Computed values

(314̄0) 180° domain wall in wurtzite BN, IDB* inversion domain boundary, kinks every 3½ unit cells, wall step by motion of these kinks, biaxial strain of +2% normal to the c axis / LDA on r2SCAN+rVV10 geometries (remark: not checked against measurements) / γ_DW 877.4 mJ/m² / Peierls barrier of the domain wall per unit area 455.5 mJ/m²
dissociation of adsorbed BN(CH₃)₂ into adsorbed N(CH₃)₂ and B on Mo(111) / harmonic transition-state theory on rev-vdW-DF2 (remark: this method missed its lab check on barriers; a lower minimum than the products' lies just after the saddle) / log10(k_rev/s⁻¹) at 300 °C, per site at unit coverages 4.9
dissociative (e,2e) ionization of gas-phase Ir(NO) to Ir⁺ and neutral NO / CCSD(T)//ωB97X-D3(BJ) (remark: not checked against measurements; a large triples correction; includes a large, rough spin-orbit shift; a ground state's spin is unsure) / thermochemical threshold at 0 K 11.58 eV
CH₂CCO adsorbed on the Rh(111) surface / detailed balance with unit sticking on rev-vdW-DF2 (remark: this method missed its lab check on binding energies) / log10 of the thermal desorption rate constant k_des in s⁻¹ at 200 °C -14.7 / log10 of the thermal desorption rate constant k_des in s⁻¹ at 300 °C -9.0 / log10 of the thermal desorption rate constant k_des in s⁻¹ at 400 °C -5.0
hydrogenated a-SiCN containing 21 atom % H (Si₄₆N₃₂C₂₆H₂₈ supercell), one CO molecule, min.-energy site, 1 cell, d(center–nearest atom) = 2.3 Å in pristine glass, min. contact d(O···H) = 2.40 Å / r2SCAN+rVV10 (remark: not checked against measurements; the glass is a bond-switching model; bonds of the glass change; for the intact gas, which may also react with the glass; counted from a lower form of the glass) / insertion energy (from the gas phase, negative when bound) -0.34 eV / change in zero-point energy on dissolution 0.03 eV
gaseous MnCp(OH), name: (cyclopentadienyl)(hydroxo)manganese / ωB97M-V//ωB97X-D3(BJ) / energy change on structural relaxation of the anion after vertical electron attachment -0.18 eV
AlCl2I adsorbed on Al-terminated Al3Ti(110) / optB88-vdW//rev-vdW-DF2 (remark: the same calculation in rev-vdW-DF2 missed its lab check on binding energies) / adsorption free energy in the harmonic approximation at 200 °C and 10 Pa -0.83 eV / adsorption free energy in the harmonic approximation at 300 °C and 10 Pa -0.56 eV / adsorption free energy in the harmonic approximation at 400 °C and 10 Pa -0.30 eV
loss of I⁻ from SnF₂I on gas-phase electron attachment to leave neutral SnF₂ / r2SCAN-D4//ωB97X-D3(BJ) (remark: not checked against measurements) / thermochemical threshold at 0 K -2.26 eV
CH₂C(CH₂)NH on Ni-terminated δ-Ni₂Si(100), indexed with b < a < c / rev-vdW-DF2 (remark: this method missed its lab check) / energy of formation from CH₄(g), NH₃(g) and H₂(g) 2.65 eV
amorphous Si₃N₄ surface with 4.3 NH₂ nm⁻² and 4.3 NH nm⁻², RuO4 adsorbed on a full inhibitor layer of benzenethiol (bound by PhSH + NH2* → C6H5S* + NH3; 3.4 per nm²), in-plane cell area 1.16 nm² / transition-state theory on r2SCAN+rVV10 (remark: not checked against measurements; one patch of a glass that a learned potential made; the slab has a lower form; with estimated vibrations) / Arrhenius E_des for intact molecular desorption at 250 °C 0.26 eV / log10(ν_des / s⁻¹) for desorption of the intact molecule at 250 °C 15.4 / log10(k_des/s⁻¹) for molecular desorption at 150 °C 12.3 / log10(k_des/s⁻¹) for molecular desorption at 250 °C 12.9
amorphous WO₃ with 4.1 OH/nm² (model of the native oxide on W), reaction [C4H12NSi]H* + MoO2Cl2 → [C4H12NSi]MoO2Cl* + HCl at a full inhibitor layer of bis(dimethylamino)dimethylsilane (bound by SiMe2(NMe2)2 + 2 H* → SiC4H13N* + C2H7N; 2.0 per nm²), supercell area 1.46 nm², p_gas = 10 Pa / transition-state theory on HSE06-D3(BJ)//r2SCAN+rVV10 (remark: not checked against measurements; a product has no bond to the surface, and might desorb; from a constrained structure, not a true saddle; one patch of a glass that a learned potential made; other bonds change too; the reference layer relaxed to a lower form; with estimated vibrations) / log10 of the net turnover frequency in s⁻¹ at 250 °C, neglecting competing reactions -0.5 / log10 of the net turnover frequency in s⁻¹ at 400 °C, neglecting competing reactions -0.6 / log10 of the net turnover frequency in s⁻¹ at 550 °C, neglecting competing reactions -0.5
dissociation of adsorbed CH₃CH₂OH into adsorbed CH₃CHOH and H on W(110) / harmonic transition-state theory on optB88-vdW//rev-vdW-DF2 (remark: the same calculation in rev-vdW-DF2 missed its lab check on barriers) / lg(k_fwd/s⁻¹) at 200 °C 5.6 / lg(k_fwd/s⁻¹) at 300 °C 6.7 / lg(k_fwd/s⁻¹) at 400 °C 7.5 / log10(k_rev/s⁻¹) at 300 °C, per site at unit coverages 3.0 / common logarithm of the reaction probability per molecule striking the surface from the gas at 300 °C -1.2
SiH adsorbed on Ni/Si-terminated NiSi(010) (axes b < a < c) / rev-vdW-DF2 / closest Si(ads)–Ni(surf) contact 2.30 Å / nearest-neighbor distance from adsorbate Si to surface Si 2.40 Å / adsorbate Si–H bond length 1.50 Å
loss of F⁻ from ZrF(NH₂) on gas-phase electron attachment to leave neutral Zr(NH₂) / CCSD(T)//ωB97X-D3(BJ) (remark: not checked against measurements; a ground state's spin is unsure) / thermochemical threshold at 0 K 3.20 eV
a shorted capacitor of wurtzite GaN (0001) between N-ended NbN(111) electrodes, 8 cation planes thick, rock-salt NbN strained to fit the film, abrupt single-domain model, at the interface that the polarization points toward / r2SCAN+rVV10 (remark: not checked against measurements) / N_contacts/A for Ga(film)–N(electrode) 11.4 per nm² / closest Ga(film)···N(electrode) contact 1.94 Å / average Ga(film)–N(electrode) contact distance 1.94 Å
one Sr atom on free-standing graphene with a divacancy rebuilt as three pentagons and three heptagons / RPBE on r2SCAN+rVV10 geometries (remark: not checked against measurements) / ΔE‡ for passage through the sheet, relative to the landing site 9.41 eV